{"compound": "copper(I) telluride", "space_group": "Cmcm", "method": "r²SCAN+rVV10", "V/N [Å³/atom]": 19.4}
{"compound": "Ag₂Cu₂O₂(SeO₃)", "space_group": "P1̄", "method": "r²SCAN+rVV10", "V/N [Å³/atom]": 12.9}
{"compound": "MgTi3O6", "space_group": "R-3", "method": "r²SCAN+U", "V/N [Å³/atom]": 10.9}
{"compound": "CsRb₅Te₃", "space_group": "Pnma", "method": "HSEsol", "V/N [Å³/atom]": 46.9}
{"compound": "SrCuCrF6", "space_group": "P-1", "method": "r²SCAN+U", "V/N [Å³/atom]": 13.2}
{"compound": "Fe₇RuO₁₂", "space_group": "R3", "method": "r²SCAN+U", "V/N [Å³/atom]": 10.2}
{"compound": "LaCu₃AlTc₃O₁₂", "space_group": "P2₁/m", "method": "r²SCAN+U", "V/N [Å³/atom]": 10.4}
{"compound": "LaGaWO₆", "space_group": "Pmmn", "method": "DFT-r2SCAN", "V/N [Å³/atom]": 12.8}